Calculated properties

## orthorhombic KGeON (space group Pca21)
r2SCAN results
highest phonon frequency: 864 cm-1
highest longitudinal phonon frequency at gamma: 864 cm-1
mean phonon frequency: 355 cm-1
Debye temperature of the mean phonon frequency: 680 K
widest phonon gap: 260 cm-1
zero point energy: 65.9 meV/atom

## monoclinic Ag2CdSnS4 (space group Pm)
r2SCAN+rVV10 results
remark: may be too low, without LO-TO splitting
highest phonon frequency: 370 cm-1

## trigonal CdZnSeS (space group P3m1)
r2SCAN results
highest phonon frequency: 330 cm-1
highest longitudinal phonon frequency at gamma: 330 cm-1
mean phonon frequency: 164 cm-1
Debye temperature of the mean phonon frequency: 314 K
widest phonon gap: 36 cm-1
zero point energy: 30.4 meV/atom

## Mg3B7O13F boracite
r2SCAN results
highest phonon frequency: 1432 cm-1
highest longitudinal phonon frequency at gamma: 1432 cm-1
mean phonon frequency: 639 cm-1
Debye temperature of the mean phonon frequency: 1226 K
widest phonon gap: 147 cm-1
zero point energy: 118.8 meV/atom

## trigonal YGaIrO6 (space group P-31c)
r2SCAN results
highest phonon frequency: 744 cm-1
mean phonon frequency: 366 cm-1
Debye temperature of the mean phonon frequency: 703 K
widest phonon gap: 31 cm-1
zero point energy: 68.1 meV/atom
isochoric specific heat at 298 K: 0.379 J/(g K)

## CrTiAsO6 (space group P-31c)
r2SCAN+U results
highest phonon frequency: 761 cm-1
mean phonon frequency: 431 cm-1
Debye temperature of the mean phonon frequency: 827 K
widest phonon gap: 0 cm-1
zero point energy: 80.2 meV/atom
isochoric specific heat at 298 K: 0.577 J/(g K)

## PbSe3 (space group P21/m)
r2SCAN+rVV10 results
highest phonon frequency: 368 cm-1
mean phonon frequency: 109 cm-1
Debye temperature of the mean phonon frequency: 210 K
widest phonon gap: 183 cm-1
zero point energy: 20.3 meV/atom
isochoric specific heat at 298 K: 0.217 J/(g K)

## hexagonal Sr3Co(CN)3 (space group P63/m)
r2SCAN results
highest phonon frequency: 1781 cm-1
mean phonon frequency: 433 cm-1
Debye temperature of the mean phonon frequency: 830 K
widest phonon gap: 1028 cm-1
zero point energy: 80.4 meV/atom
isochoric specific heat at 298 K: 0.460 J/(g K)

## tetragonal MgPtTeO6 (space group P42nm)
r2SCAN results
highest phonon frequency: 799 cm-1
highest longitudinal phonon frequency at gamma: 782 cm-1
mean phonon frequency: 418 cm-1
Debye temperature of the mean phonon frequency: 803 K
widest phonon gap: 89 cm-1
zero point energy: 77.8 meV/atom

## tetragonal RhNbO4 (space group I41md)
r2SCAN results
highest phonon frequency: 815 cm-1
highest longitudinal phonon frequency at gamma: 814 cm-1
mean phonon frequency: 392 cm-1
Debye temperature of the mean phonon frequency: 752 K
widest phonon gap: 39 cm-1
zero point energy: 72.9 meV/atom

## tetragonal SrCaFeO4 (space group I4mm)
r2SCAN+U results
remark: has imaginary modes; may be too low, without LO-TO splitting
highest phonon frequency: 612 cm-1

## tetragonal GaRuSbO6 (space group P42nm)
r2SCAN results
highest phonon frequency: 791 cm-1
mean phonon frequency: 409 cm-1
Debye temperature of the mean phonon frequency: 784 K
widest phonon gap: 56 cm-1
zero point energy: 76.0 meV/atom
isochoric specific heat at 298 K: 0.414 J/(g K)

## monoclinic La4AgO7 (space group C2/m)
r2SCAN results
remark: has imaginary modes; may be too low, without LO-TO splitting
highest phonon frequency: 601 cm-1

## monoclinic Nd2MgRuO6 (space group P21/c)
r2SCAN results
highest phonon frequency: 693 cm-1
highest longitudinal phonon frequency at gamma: 693 cm-1
mean phonon frequency: 331 cm-1
Debye temperature of the mean phonon frequency: 635 K
widest phonon gap: 0 cm-1
zero point energy: 61.6 meV/atom